1. silica (SiO2) in P4_12_12, tetragonal α-cristobalite, [010] shear on (001) planes, relaxed in all other stresses: DFT-r2SCAN (remark: this method missed its lab check; the functionals may not fail in the same way) normalized ideal shear strength τ_max/G 0.059